{"formula": "orthorhombic ordered Hf0.5Zr0.5O2 (100) surface", "sg": "Pmmn, no. 59", "case": "3.6 Å thin film", "xc": "PBE", "IP [eV]": 6.33}
{"formula": "W4S3O5", "case": "neutral vacancy on the oxygen sublattice (site 4 of 4) in a sheet, periodic cell with 36 atoms", "xc": "PBEsol", "remark": "doubtful", "IP [eV]": 5.16}
{"formula": "zircon-type ThSiO4 (100) surface", "case": "10.7 Å thin film", "xc": "HSE06", "IP [eV]": 7.93}
{"formula": "beta-HgS", "sg": "F-43m", "case": "(110) surface, 10.4 Å film", "xc": "PW91", "IP [eV]": 5.53, "observed": "HgS (phase not stated): ionisation energy = 5.9 eV (photoelectric threshold)"}
{"formula": "Mg3SSe2", "sg": "P3m1", "case": "(11-20) surface, 6.2 Å film", "xc": "LDA", "IP [eV]": 6.00}
{"formula": "monoclinic AuAlS3 (010) surface", "sg": "Cc, no. 9", "case": "16.9 Å thin film", "xc": "PBE", "IP [eV]": 6.08}
{"formula": "rhombohedral ZnSiN2 (11-20) surface", "sg": "R3m, no. 160", "case": "9.2 Å thin film", "xc": "PBE", "IP [eV]": 5.38}
{"formula": "InP (110) surface", "case": "8.4 Å thin film", "xc": "PBEsol+D3(BJ)", "IP [eV]": 5.26, "observed": "ionisation energy = 5.69 eV ((110) face, photothreshold)"}
{"formula": "rhombohedral BiSbTe3", "sg": "R3m, no. 160", "case": "2D slab, 2-layer-thick film", "xc": "PBE+D3", "remark": "doubtful", "IP [eV]": 4.88}
{"formula": "rhombohedral SnHfO3", "sg": "R-3, no. 148", "case": "2D slab, 2-layer-thick film", "xc": "PBE", "IP [eV]": 5.01}
{"formula": "half-Heusler ZrCoSb (110) surface", "sg": "F-43m, no. 216", "case": "10.8 Å thin film", "xc": "r2SCAN", "IP [eV]": 4.01}
{"formula": "tetragonal PbSnO2", "sg": "P4/nmm, no. 129", "case": "2D slab, 3-layer-thick film", "xc": "LDA", "remark": "doubtful", "IP [eV]": 3.74}